Compound  Symmetry  Functional  Result
RbCuC2  P42/mmc  rSCAN  heat of formation 0.20 eV atom⁻¹
CaSbSe₂F  P4/nmm, No. 129  PET-MAD-S 1.6+D3(BJ) (machine-learned potential)  lowest zone-center optical phonon frequency (negative if imaginary) -81.51 cm^-1